Computed values

Task: estimate the r2SCAN meta-GGA result for CsTaTeO6 [P312].
Answer: atomic volume 18.3 Å^3/atom

Q: What does r2SCAN, of the electrons alone, at long wavelengths give for tetragonal LaCuOS [P4/nmm]?
A: The refractive index is 2.582 and the Δn is 0.199.

Task: estimate the G₀W₀@r2SCAN result for CsCuCd2Se3 [Ama2].
Answer: theoretical Eg,dir − Eg (G0W0, no excitonic effects) 0.00 eV

Task: estimate the r2SCAN with independent particles and HSE06's gap, at long wavelengths result for tetragonal CsGaO2 [I-42d] (gap: HSE06, wavelength: 589, thickness: 500).
Answer: independent-particle refractive index in the long-wavelength limit 1.78 and Δn(ω→0) in the IPA 0.015